HSE06 predicts that a neutral palladium-site vacancy (next to 2 Ge and 10 Pd) in Pd₈Ge (I4/mmm, no. 139) (27-atom supercell) has a density of states within about 0.4 eV of the Fermi energy of 0.720 states/eV per atom.
r2SCAN gives Sr substituting for Ba in Ba2NiSbO6 (I4/mmm) (1 in 6) a density of states within about 0.4 eV of the Fermi energy of 0.174 states/eV per atom.
r2SCAN+rVV10 predicts that a cobalt-on-zirconium substitution in dizirconium silicide (Zr₂Si) (I4/mcm, no. 140) (1 in every 16 substituted) has a density of states within about 0.4 eV of the Fermi energy of 0.574 states/eV per atom, a spin polarization P close to the Fermi level of 3.93 %, a total magnetization of the cell of 2.355 Bohr magnetons and a max. atomic spin moment ms of 1.853 Bohr magnetons.
rev-vdW-DF2 predicts that a neutral carbon-site vacancy (site 5 of 6) in Nb₃WSi₂C₆ (P3m1, no. 156) (36-atom supercell) has a density of states within about 0.4 eV of the Fermi energy of 0.469 states/eV per atom.
r2SCAN predicts that O substituting for B in NiB (Cmcm) (8.33% O) has a density of states within about 0.4 eV of the Fermi energy of 0.358 states/eV per atom.
PBEsol predicts that HfZr₃In₄N₈ (I4mm, no. 107) has a density of states within about 0.4 eV of the Fermi energy of 0.190 states/eV per atom and an energy relative to the composition-weighted average of HfInN₂ and ZrInN₂ in their P4/nmm forms of -0.778 meV/atom.
PBEsol gives Sc2ZrCo3 (P-3m1) a density of states within about 0.4 eV of the Fermi energy of 0.605 states/eV per atom, a spin polarization P close to the Fermi level of 14.73 % and a max. atomic spin moment ms of 0.632 Bohr magnetons.
LDA predicts that Fe₅Co₂Rh (I4/mmm, no. 139) has a density of states within about 0.4 eV of the Fermi energy of 0.913 states/eV per atom, a spin polarization P close to the Fermi level of -40.43 %, a G_VRH of 103.1 GPa, an E_Hill of 270.1 GPa, a Γ-point frequency of the computational cell's topmost phonon branch of 337.2 cm⁻¹ and a max. atomic spin moment ms of 2.724 Bohr magnetons.